Simulation summary

La₂Zn₆Ge₃ in P6̄2m, no. 189, (101̄0) facet, d_slab = 6.6 Å by LDA (remark: doubtful: it includes the strain energy of another functional's geometry) → E_surf 1.1 J/m^2
L10 FeNi, (110) facet, d_slab = 3.5 Å by r2SCAN (remark: doubtful: it includes the strain energy of another functional's geometry) → E_surf 2.5 J/m^2
BeCd₄Te₅ in Imm2, no. 44, (100) facet, d_slab = 4.4 Å by HSE06 → E_surf 0.2 J/m^2
TiGeO₄ in C2/m, no. 12, (100) facet, d_slab = 14.0 Å by PBEsol → E_surf 1.2 J/m^2
NbCoB₂ in Pnma, no. 62, (010) facet, d_slab = 7.9 Å by PET-OMAD-S (machine-learned potential) → E_surf 3.3 J/m^2
ScRu₄Sn₆ in I4̄2m, no. 121, (001) facet, d_slab = 9.8 Å by SevenNet-l3i5 (machine-learned potential) → E_surf 1.0 J/m^2
PdNi4 in C2/m, (100) surface, 10.8 Å film by PET-OMat-S (machine-learned potential) → E_surf 2.0 J/m^2
ZnTiO₃ in P1̄, no. 2, (001) facet, d_slab = 10.0 Å by HSE06 → E_surf 0.6 J/m^2
Mg₅HfAu₆ in C2/m, no. 12, (100) facet, d_slab = 7.0 Å by MACE-MPA-0 (machine-learned potential) → E_surf 0.7 J/m^2
Zr₂ZnSi in Amm2, no. 38, (010) facet, d_slab = 3.8 Å by LDA (remark: doubtful: it includes the strain energy of another functional's geometry) → E_surf 2.2 J/m^2
Mg₂Zn₃S₂Te₃ in R3m, no. 160, (112̄0) facet, d_slab = 4.2 Å by HSE06 → E_surf 0.2 J/m^2
BaCuGa2 in Cmcm, (001) surface, 10.6 Å film by r2SCAN → E_surf 0.9 J/m^2
WTiSiGe3 in C2, (100) surface, 4.2 Å film by PBEsol → E_surf 1.3 J/m^2
TaNb₂ in I4/mmm, no. 139, (001) facet, d_slab = 4.9 Å by rev-vdW-DF2 (remark: doubtful: it includes the strain energy of another functional's geometry) → E_surf 2.5 J/m^2
Mn₃Ge in P6₃/mmc, no. 194, (101̄1) facet, d_slab = 15.0 Å by r2SCAN (remark: doubtful) → E_surf 1.4 J/m^2
TaNi₆Cu₅ in P2/m, no. 10, (001) facet, d_slab = 6.1 Å by r2SCAN → E_surf 1.8 J/m^2
ScTiNi2 in P4/mmm, (110) surface, 4.3 Å film by r2SCAN → E_surf 1.5 J/m^2
Hf₅NbFe₄ in P4/mmm, no. 123, (101) facet, d_slab = 9.2 Å by HSE06 (remark: doubtful: it includes the strain energy of another functional's geometry) → E_surf 2.0 J/m^2
Ir₇Rh₂ in P3̄1m, no. 162, (112̄0) facet, d_slab = 9.4 Å by PET-MAD-S 1.6 (machine-learned potential) → E_surf 2.8 J/m^2
Ag₃In in I4/mmm, no. 139, (100) facet, d_slab = 4.2 Å by HSE06 (remark: doubtful: it includes the strain energy of another functional's geometry) → E_surf 0.8 J/m^2
Ti₃Sb in Pm3̄m, no. 221, (111) facet, d_slab = 4.7 Å by HSE06 (remark: doubtful: it includes the strain energy of another functional's geometry) → E_surf 1.5 J/m^2
BaGaTaO₅ in C2/c, no. 15, (110) facet, d_slab = 10.7 Å by HSE06 → E_surf 0.6 J/m^2
PdAu₄Ag₃ in I4/mmm, no. 139, (100) facet, d_slab = 10.1 Å by PET-OMat-S (machine-learned potential) → E_surf 0.9 J/m^2
InI₂ in Pnna, no. 52, (001) facet, d_slab = 16.6 Å by SG4 (remark: doubtful: it includes the strain energy of another functional's geometry) → E_surf 0.0 J/m^2